Computed values

Formula & Symmetry & System & Theory & Remark & Result \\
\hline
Mo & Im$\bar{3}$m, cubic & free-standing [110] nanowire (d = 0.6 nm), periodic cell containing 8 atoms & PBEsol on rescaled r2SCAN geometries & not checked against measurements & excess energy over the bulk crystal (0 K) 2.164 eV/atom; excess energy per nominal surface area (0 K) 3.36 J/m² \\
PtSi & Pnma & free-standing 0.54 nm thick (010) film, 3 atomic layers & DFT-r2SCAN & not checked against measurements & excess energy over the bulk crystal (0 K) 0.542 eV/atom; excess energy per nominal surface area (0 K) 1.56 J/m² \\
CuAl$_{2}$ & I4/mcm, tetragonal & suspended (100)-oriented film, 1.7 nm in thickness,, 17 atomic layers, symmetric Al termination, as-cut d$_{12}$ = 1.09 Å to the subsurface Al layer & DFT-r2SCAN & not checked against measurements & excess energy over the bulk crystal (0 K, surplus atoms referred to Al metal) 0.135 eV/atom; excess energy per nominal surface area (0 K, surplus atoms referred to Al metal) 1.28 J/m² \\
Pt & Fm-3m & free-standing 0.45 nm thick (111) film, 2 atomic layers & r2SCAN on rescaled PBEsol geometries & not checked against measurements & excess energy over the bulk crystal (0 K) 0.731 eV/atom; excess energy per nominal surface area (0 K) 1.74 J/m² \\
CoSi$_{2}$ & Fm$\bar{3}$m, cubic & free-standing [110] nanowire (d = 0.46 nm), 5 atoms per unit cell, composition Co$_{2}$Si$_{3}$ & RPBE on rescaled r2SCAN geometries & not checked against measurements & excess energy over the bulk crystal (0 K, surplus atoms referred to Co metal) 1.220 eV/atom; excess energy per nominal surface area (0 K, surplus atoms referred to Co metal) 1.75 J/m² \\
RuAl & Pm$\bar{3}$m, cubic & suspended (110)-oriented film, 1.05 nm in thickness,, 5 ML thick & DFT-r2SCAN & not checked against measurements; magnetic here, unlike the bulk, perhaps spuriously & excess energy over the bulk crystal (0 K) 0.386 eV/atom; excess energy per nominal surface area (0 K) 2.46 J/m² \\
Ag & Fm$\bar{3}$m, cubic & suspended (110)-oriented film, 1.74 nm in thickness,, 12 ML thick & PBEsol on rescaled r2SCAN geometries & not checked against measurements & excess energy over the bulk crystal (0 K) 0.142 eV/atom; excess energy per nominal surface area (0 K) 1.18 J/m² \\
Ir & Fm$\bar{3}$m, cubic & suspended (100)-oriented film, 1.16 nm in thickness,, 6 ML thick & DFT-r2SCAN & not checked against measurements & excess energy over the bulk crystal (0 K) 0.479 eV/atom; excess energy per nominal surface area (0 K) 3.10 J/m² \\
PtAl & P2$_{1}$3, cubic & free-standing [110] nanowire (d = 0.46 nm), 8 atoms per unit cell, composition Al$_{4}$Pt$_{4}$ & PBEsol on rescaled r2SCAN geometries & not checked against measurements; partly reconstructed from the ideal cut & excess energy over the bulk crystal (0 K) 1.673 eV/atom; excess energy per nominal surface area (0 K) 2.15 J/m² \\
NiAl & Pm$\bar{3}$m, cubic & free-standing [100] nanowire (d = 2.14 nm), 88 atoms per unit cell, composition Al$_{44}$Ni$_{44}$ & PBEsol on rescaled r2SCAN geometries & not checked against measurements & excess energy over the bulk crystal (0 K) 0.309 eV/atom; excess energy per nominal surface area (0 K) 2.26 J/m² \\
RhAl & Pm-3m & free-standing 0.63 nm thick (110) film, 3 atomic layers & PBEsol on rescaled r2SCAN geometries & not checked against measurements & excess energy over the bulk crystal (0 K) 0.551 eV/atom; excess energy per nominal surface area (0 K) 2.12 J/m² \\
MoSi$_{2}$ & I4/mmm, tetragonal & free-standing [110] nanowire (d = 0.47 nm), 6 atoms per unit cell, composition Mo$_{2}$Si$_{4}$ & RPBE on rescaled r2SCAN geometries & not checked against measurements; partly reconstructed from the ideal cut & excess energy over the bulk crystal (0 K) 1.330 eV/atom; excess energy per nominal surface area (0 K) 1.86 J/m² \\
WSi$_{2}$ & I4/mmm, tetragonal & suspended (001)-oriented film, 1.95 nm in thickness,, atomic layers: 15, termination: Si on W (both surfaces), as-cut outer layer spacing: 1.29 Å & RPBE on rescaled r2SCAN geometries & not checked against measurements & excess energy over the bulk crystal (0 K) 0.207 eV/atom; excess energy per nominal surface area (0 K) 2.36 J/m² \\
NiSi & Pnma & free-standing 1.67 nm thick (001) film, 24 atomic layers, both faces Si-terminated and cut 0.59 Å above the next Ni layer & RPBE on rescaled r2SCAN geometries & not checked against measurements & excess energy over the bulk crystal (0 K) 0.152 eV/atom; excess energy per nominal surface area (0 K) 1.66 J/m² \\
CoAl & Pm$\bar{3}$m, cubic & free-standing [100] nanowire (d = 0.96 nm), 18 atoms per unit cell, composition Al$_{9}$Co$_{9}$ & r2SCAN on rescaled PBEsol geometries & not checked against measurements & excess energy over the bulk crystal (0 K) 0.801 eV/atom; excess energy per nominal surface area (0 K) 2.73 J/m² \\
Nb & Im$\bar{3}$m, cubic & suspended (110)-oriented film, 1.41 nm in thickness,, 6 ML thick & PBEsol on rescaled r2SCAN geometries & not checked against measurements & excess energy over the bulk crystal (0 K) 0.365 eV/atom; excess energy per nominal surface area (0 K) 2.30 J/m² \\
Cu & Fm$\bar{3}$m, cubic & suspended (100)-oriented film, 1.07 nm in thickness,, 6 ML thick & RPBE on rescaled r2SCAN geometries & not checked against measurements & excess energy over the bulk crystal (0 K) 0.171 eV/atom; excess energy per nominal surface area (0 K) 1.22 J/m² \\
Al & Fm$\bar{3}$m, cubic & suspended (111)-oriented film, 1.84 nm in thickness,, 8 ML thick & DFT-r2SCAN & not checked against measurements & excess energy over the bulk crystal (0 K) 0.100 eV/atom; excess energy per nominal surface area (0 K) 0.93 J/m² \\
Au & Fm-3m & free-standing 3.1 nm thick (100) film, 15 atomic layers & PBEsol on rescaled r2SCAN geometries & not checked against measurements & excess energy over the bulk crystal (0 K) 0.081 eV/atom; excess energy per nominal surface area (0 K) 1.17 J/m² \\
Al$_{3}$Ti & I4/mmm, tetragonal & suspended (101)-oriented film, 0.44 nm in thickness,, D022 structure, 5 atomic layers, both faces Al-terminated and cut 0.87 Å above the next Al layer & PBEsol on rescaled r2SCAN geometries & not checked against measurements & excess energy over the bulk crystal (0 K, surplus atoms referred to Al metal) 0.770 eV/atom; excess energy per nominal surface area (0 K, surplus atoms referred to Al metal) 1.73 J/m² \\
Co & P6$_{3}$/mmc, hexagonal & suspended (0001)-oriented film, 2.97 nm in thickness,, 15 ML thick & DFT-PBEsol & not checked against measurements & excess energy over the bulk crystal (0 K) 0.110 eV/atom; excess energy per nominal surface area (0 K) 2.53 J/m² \\
RuSi & Pm$\bar{3}$m, cubic & free-standing [100] nanowire (d = 0.81 nm), 12 atoms per unit cell, composition Ru$_{6}$Si$_{6}$ & DFT-r2SCAN & not checked against measurements; magnetic here, unlike the bulk, perhaps spuriously & excess energy over the bulk crystal (0 K) 0.891 eV/atom; excess energy per nominal surface area (0 K) 2.32 J/m² \\
Os & P6$_{3}$/mmc, hexagonal & free-standing [10$\bar{1}$0] nanowire (d = 0.95 nm), periodic cell containing 24 atoms & PBEsol on rescaled r2SCAN geometries & not checked against measurements & excess energy over the bulk crystal (0 K) 1.549 eV/atom; excess energy per nominal surface area (0 K) 4.23 J/m² \\
RhSi & P2$_{1}$3, cubic & free-standing [100] nanowire (d = 0.84 nm), 20 atoms per unit cell, composition Rh$_{10}$Si$_{10}$ & PBEsol on rescaled r2SCAN geometries & not checked against measurements & excess energy over the bulk crystal (0 K) 0.763 eV/atom; excess energy per nominal surface area (0 K) 2.00 J/m² \\
MoP & P-6m2 & free-standing 3.02 nm thick (0001) film, 19 atomic layers, both faces Mo-terminated & DFT-r2SCAN & not checked against measurements & excess energy over the bulk crystal (0 K, surplus atoms referred to Mo metal) 0.198 eV/atom; excess energy per nominal surface area (0 K, surplus atoms referred to Mo metal) 3.33 J/m² \\
TaN & P$\bar{6}$m2, hexagonal & suspended (10$\bar{1}$0)-oriented film, 0.76 nm in thickness,, 6 atomic planes, top and bottom surfaces differ, upper one terminated by Ta & PBEsol on rescaled r2SCAN geometries & not checked against measurements & excess energy over the bulk crystal (0 K) 0.520 eV/atom; excess energy per nominal surface area (0 K) 2.98 J/m² \\
WC & P-6m2 & free-standing 2.98 nm thick (0001) film, 21 atomic layers, both faces W-terminated & RPBE on rescaled r2SCAN geometries & not checked against measurements & excess energy over the bulk crystal (0 K, surplus atoms referred to W metal) 0.139 eV/atom; excess energy per nominal surface area (0 K, surplus atoms referred to W metal) 3.13 J/m² \\
Al$_{3}$Sc & Pm$\bar{3}$m, cubic & free-standing [111] nanowire (d = 1.68 nm), 92 atoms per unit cell, composition Al$_{69}$Sc$_{23}$ & PBEsol on rescaled r2SCAN geometries & not checked against measurements & excess energy over the bulk crystal (0 K) 0.427 eV/atom; excess energy per nominal surface area (0 K) 1.70 J/m² \\
IrAl & Pm$\bar{3}$m, cubic & free-standing [111] nanowire (d = 1.56 nm), 74 atoms per unit cell, composition Al$_{37}$Ir$_{37}$ & PBEsol on rescaled r2SCAN geometries & not checked against measurements & excess energy over the bulk crystal (0 K) 0.528 eV/atom; excess energy per nominal surface area (0 K) 2.47 J/m² \\
Pd2Si & P-62m & free-standing 0.55 nm thick (0001) film, 3 atomic layers, both faces Pd/Si-terminated and cut 1.75 Å above the next Pd/Si layer & DFT-r2SCAN & not checked against measurements & excess energy over the bulk crystal (0 K, surplus atoms referred to diamond Si) 0.487 eV/atom; excess energy per nominal surface area (0 K, surplus atoms referred to diamond Si) 1.50 J/m² \\
TaP & I4$_{1}$md, tetragonal & free-standing [100] nanowire (d = 0.98 nm), 16 atoms per unit cell, composition Ta$_{8}$P$_{8}$ & DFT-r2SCAN & not checked against measurements; magnetic here, unlike the bulk, perhaps spuriously & excess energy over the bulk crystal (0 K) 0.978 eV/atom; excess energy per nominal surface area (0 K) 2.44 J/m² \\
Ru & P6$_{3}$/mmc, hexagonal & suspended (11$\bar{2}$0)-oriented film, 0.27 nm in thickness,, 2 ML thick & PBEsol on rescaled r2SCAN geometries & not checked against measurements & excess energy over the bulk crystal (0 K) 2.036 eV/atom; excess energy per nominal surface area (0 K) 3.30 J/m² \\